First-principles data

According to DFT-r2SCAN, CuHf4P (space group P4/mcc) has a DOS at E_F with SOC of 0.80 per eV per atom and a cohesive energy per atom with spin-orbit coupling (SOC) of 5.80 eV per atom.
At the DFT-r2SCAN level, La4Ir3 (space group R-3m) shows a mean atomic volume of 25.9 A^3/atom.
According to r2SCAN+rVV10, Bi2AuCa4 (space group R-3m) has a NN Ca–Au separation of 3.17 Å and a NN Ca–Bi separation of 3.18 Å.
At the DFT-r2SCAN level, AlY (space group Pm-3m) shows an absorption cross section per unit volume of a small sphere in water from 400 to 700 nm of 12 μm²/μm³ and an absorption cross section per unit volume of a small sphere in water from 700 to 1350 nm of 2.5 μm²/μm³.